| Formula | Symmetry | System | Theory | Remark | Result |
|---|---|---|---|---|---|
| VMoSe2Te2 | P3m1 | - | MACE-MPA-0 (machine-learned potential) | doubtful: it includes the strain energy of another functional's geometry | ΔHf -0.47 eV atom⁻¹ |
| Ge3SiO8 | Cmmm | +1.5% biaxial strain in the (001) plane, other dimensions held | DFT (r2SCAN) | - | theoretical bandgap 2.78 eV |
| Nb2O6Yb | #123 | - | DFT-PBEsol | - | crystal density 6.420 g/cm^3; mean nearest-neighbour (NN) spacing 2.019 Å; cell length a 3.875 Å; length of lattice vector c 7.834 Å; average nearest-neighbor distance at the 12-coordinate Yb site 2.639 Å |
| TiYSc2O6 | P4/mmm | - | MACE-MPA-0 (machine-learned potential) | without LO-TO splitting | highest-frequency Γ mode without LO–TO splitting 783 cm^-1 |